Calculated properties

GaAl4BN6 (space group P3, no. 143) / evGW0@r2SCAN / computed maximum gap around the Fermi energy: 5.830 eV / computed E_LUMO − E_HOMO: 5.830 eV
Y3Fe2B2N3 (space group I4/mmm, no. 139) / PET-OMat-S (machine-learned potential) / V/N: 12.2 Å^3/atom
Ti2Ru (space group P4/mmm), neutral Ru vacancy, 24-atom cell / r²SCAN / mean outward relaxation of the nearest neighbours around the defect: -0.036 Å / greatest distance moved by any host atom: 0.068 Å
intermetallic CrAl3 (space group I4/mmm, no. 139), iron substituting for chromium (FeCr), on 1 of 8 sublattice sites / GGA-PBEsol / substitution energy: -0.21 eV
Ba5Sn2Bi (space group Fmmm), Pb substituting for Bi, 1 in 4 / r2SCAN+rVV10+SOC (remark: doubtful: it includes the strain energy of another functional's geometry) / substitution energy: 0.88 eV
zirconium vanadium carbide Zr3V2C5 (space group R-3m, no. 166), hafnium substituting for zirconium (Hf_Zr) (site 2 of 2), on 1 of 12 sublattice sites / HSE (remark: doubtful: the cells may differ in a second way, such as a distortion that only some of them made, so their differences needn't come from the stated change) / density of electronic states g(E) within roughly 0.4 eV on either side of the Fermi level: 0.153 states/eV per atom
Heusler TmPd2In, neutral palladium vacancy (VPd), 32-atom supercell, elemental reference states / MACE-MPA-0 (machine-learned potential) / formation energy: 1.31 eV
PdAgO2 (space group C2/m), (100) surface, 11.5 Å film / HSE / electron affinity: 3.39 eV
lanthanum gallium boride La3GaB (space group C2/m, no. 12) / TM / density of electronic states g(E) within roughly 0.4 eV on either side of the Fermi level: 0.848 states/eV per atom
HgGaTeI, neutral gallium-on-tellurium antisite (GaTe) in a sheet, 36 atoms/cell / BLYP / computed maximum gap around the Fermi energy: 0.578 eV / computed E_LUMO − E_HOMO: 0.000 eV
hafnium zirconium niobium sulfide Hf2ZrNb2S10 (space group P3m1, no. 156), bismuth substituting for niobium (BiNb) (site 1 of 2), on 1 of 6 sublattice sites / r2SCAN+D3(BJ) / lattice parameter along the a axis: 3.596 Å / unit cell dimension c: 29.18 Å / average bond length at the dopant site (6 nearest neighbors): 2.726 Å / volumetric strain based on volume per atom: 2.727 %
YTlGeBr6 (space group P312, no. 149), (11-20)-oriented surface, 14.4 Å thick film / LDA / computed min. direct gap: 3.333 eV